First-principles data

CaGeF6 (Fm-3m) was studied in r²SCAN, where its m_e* equals 0.67 m0.